DFT results

Task: estimate the HSE06+D3 result for smirnite (Bi₂O₅Te).
Answer: heat of formation -1.2 eV atom⁻¹

Task: estimate the RPBE result for the (111) surface of Fe6Ga2B [Fm-3m] (slab: large).
Answer: DFT-RPBE adsorption energy E_ads of C 2.29 eV, DFT-RPBE adsorption energy E_ads of O -0.55 eV and RPBE adsorption energy of C relative to that of O 2.84 eV

Task: estimate the r2SCAN result for the (111) facet of Si₃Sr₂Zn [Fmmm].
Answer: work function φ 3.6 eV

Task: estimate the r²SCAN+U result for NiVO4 [C2/m].
Answer: mass per unit volume 4.32 g/cm^3, energy relative to competing phases 125 meV atom⁻¹ and Fermi-level density of states 0.17 per eV per atom

Task: estimate the r²SCAN+D4 result for CdSiAsP [Cc].
Answer: mass per unit volume 4.59 g/cm^3 and energy relative to competing phases 3 meV atom⁻¹

Task: estimate the r2SCAN result for CuSb₂Tm [P4/nmm].
Answer: mass per unit volume 8.90 g/cm^3, energy relative to competing phases 20 meV atom⁻¹ and Fermi-level density of states 0.29 per eV per atom

Task: estimate the PET-OMATPES, in a cluster expansion on structures that the potential relaxed and DFT didn't result for B₄Co₃Fe [Pm] (pair: Co Fe) (remark: not scaled to DFT).
Answer: antisite fraction at 1000 K (MLIP cluster expansion scaled to DFT) 75 % and ordering energy ΔE_ord (CE of a machine-learned interatomic potential, with scaling to DFT) 1 meV atom⁻¹

Task: estimate the the study of a defect (r²SCAN+rVV10, against HSE06's band edges) result for Ta on the W site (Ta_W) in 2H-S₂W [P6₃/mmc].
Answer: defect formation enthalpy at mid-gap E_F under the growth conditions most favourable to the defect -0.57 eV

Q: What does r2SCAN give for B₃La₂Na₃O₉ [Amm2]?
A: The atomic volume is 12 Å3/atom.

Task: estimate the r2SCAN result for Gd₇LuMo₁₂O₄₈ [Cm] (remark: the magnetic order is undecided).
Answer: net magnetization 0.1 μB/atom

Q: What does r2SCAN give for the (001) surface of Cu2Ag [I4/mmm] (remark: on the first side of (001), next to Ag)?
A: The r2SCAN activation energy for dissociation of adsorbed H₂O is 1.39 eV, the dissociative adsorption barrier of gas-phase H₂O (r2SCAN) is 1.14 eV, the r²SCAN co-adsorption energy of adjacent H₂O fragments is 0.60 eV and the E_TS for H₂O dissociation in r2SCAN is 1.14 eV.

Q: What does r²SCAN+U+rVV10 give for MgCr2O4 [Fd-3m]?
A: The modulus of rigidity (G) is 75 GPa and the E is 200 GPa.